Calculated properties

1. the aqueous cleavage of the Si-C bond of Si(OH)3-CH2NH2 (a cluster model of a low-k film, as made or after a plasma) by HF2⁻, 3 further explicit waters, etchant at 1 mol/L, associative path: PBE0-D3(BJ)/SMD//B3LYP-D4 (remark: this method missed its lab check; the change with temperature is unreliable; B3LYP-D4 and ωB97M-V disagree, so the saddle may be misplaced) log10(k_Eyring/s⁻¹) per bond at 80 °C with 1 mol/L etchant -4.0
2. cleavage of the Si–Si bond in the Si cluster model Si(SiH₃)₂(OH)-SiH₃ by HF in water, no further explicit waters, etchant at 1 mol/L, direct path with no adduct: r²SCAN-D4/SMD//B3LYP-D4 (remark: this method missed its lab check; the change with temperature is unreliable) log10(k_Eyring/s⁻¹) per bond at 80 °C with 1 mol/L etchant -9.7